Computed values

hydroxylated wurtzite ZnO(0001) with a bridging OH density of 5.6 × 10¹⁴ cm⁻², surface O atom (bonded to 2 H and Zn; donating an H bond to Br, donating an H bond to O; 0.6 Å above the adsorbate-free surface's top heavy atom) beside reacted HBr (split into Br (on Zn) and H (on O)), coverage 0.92 × 10¹⁴ cm⁻² / r2SCAN ΔSCF on r2SCAN+rVV10 geometries (remark: its lab check passed, but had no case like this; the slab has an unscreened polarization field; other products may be lower) / final-state (screening) contribution to the O 1s binding energy shift from the substrate line: 1.75 eV
α-quartz O2Si (P3_221, no. 154), As_{Si}–V_{Si} center, charge -3, atom: O with 1 As at 1.61 Å, 1.6 Å from the defect / r2SCAN ΔSCF (remark: such values missed their lab check) / final-state relaxation contribution to the O 1s BE shift from the perfect-lattice value: -1.04 eV